orthorhombic MgK2H3F (Immm, orthorhombic) | LDA | theoretical band-gap energy 3.18 eV
alpha-ferrous molybdate (C2/m, monoclinic), neutral iron self-interstitial, 24-atom supercell | HSE06 (remark: doubtful) | total spin magnetic moment of the cell 18 Bohr magnetons | highest spin magnetic moment among all atomic sites 4.005 Bohr magnetons
hexagonal PdVS2 (P-6m2, hexagonal), neutral palladium monovacancy, 36-atom supercell | rev-vdW-DF2 | electronic density of states near the Fermi level (within about 0.4 eV) 0.663 states/eV per atom
monoclinic ZrMgK2Se2S2 (P2/m, monoclinic) | PBEsol | vt (polycrystal) 2.730 km s⁻¹ | elastic Debye temperature θD 312.6 K
NiAgAl2 (P4/mmm), Fe substituting for Ni, 1 in 8 | LDA (remark: doubtful) | total spin magnetic moment of the cell 0.667 Bohr magnetons
cubic Au7Ni (Fm-3m, cubic) | r2SCAN-L (remark: doubtful) | electronic density of states near the Fermi level (within about 0.4 eV) 0.490 states/eV per atom
cubic Au4K3Cs (Im-3m, cubic) | PET-OMAD-S+D3(BJ) (machine-learned potential) | E_form -0.07 eV per atom
Zr3PdCu2Al3 (P31m) | HSE06 | electronic density of states near the Fermi level (within about 0.4 eV) 0.411 states/eV per atom